{"compound": "reaction Al(N(CH3)2)2(Cp)* → Al(N(CH3)2)2* + (Cp)* on Al-terminated Al3Ti(110)", "method": "harmonic transition-state theory on r2SCAN+rVV10//rev-vdW-DF2", "remark": "the same calculation in rev-vdW-DF2 missed its lab check on barriers; the barrier may be too low, as DFT didn't follow the whole path", "log10 k_f(200 °C) in s⁻¹": 7.2, "log10 k_f(300 °C) in s⁻¹": 8.2, "log10 k_f(400 °C) in s⁻¹": 8.9, "log10 of the backward rate constant in site⁻¹ s⁻¹ at 300 °C and unit coverages": 4.9, "common logarithm of the reaction probability per molecule striking the surface from the gas at 300 °C": 0.0}